Simulation summary

Pb₄CdS₃Se₂ (No. 107), +2.25% biaxial (110) strain at constant perpendicular cell length / MACE-MPA-0 (machine-learned potential) / energy relative to the unstrained cell 8.806 meV/atom / mean in-plane stress, positive in tension 2.030 GPa